Simulation summary

Y3FeSn3 (C2/m) | DFT (r2SCAN) | total magnetic moment per atom: 0.00 Bohr magnetons per atom
Fe13Ga9 (C2/m, #12) | DFT (r2SCAN) | total magnetic moment per atom: 1.48 Bohr magnetons per atom
NaPuCl4 (P4/mmm, #123) | r²SCAN+U | total magnetic moment per atom: 0.83 Bohr magnetons per atom
Y5Co2B6 (R-3m) | DFT (r2SCAN) | total magnetic moment per atom: 0.00 Bohr magnetons per atom
η-carbide Ti3NiAl2C | DFT (r2SCAN) | total magnetic moment per atom: 0.00 Bohr magnetons per atom
NaCrGe2O6 (C2/c, #15) | r²SCAN+U | total magnetic moment per atom: 0.30 Bohr magnetons per atom
Pb2PdUS5 (Cmc21, #36) | DFT (r2SCAN) | total magnetic moment per atom: 0.00 Bohr magnetons per atom
KSrUCl6 (P-31c, #163) | r²SCAN+U | total magnetic moment per atom: 0.33 Bohr magnetons per atom
Sc14HfAl (Amm2, #38) | DFT (r2SCAN) | total magnetic moment per atom: 0.08 Bohr magnetons per atom
Ag(O2)F (C2221) | DFT (r2SCAN) | total magnetic moment per atom: 0.00 Bohr magnetons per atom
CsBaMnS4 (P21/m, #11) | r²SCAN+rVV10 | total magnetic moment per atom: 0.29 Bohr magnetons per atom
CuNiPdSe4 (Imma, #74) | DFT (r2SCAN) | total magnetic moment per atom: 0.14 Bohr magnetons per atom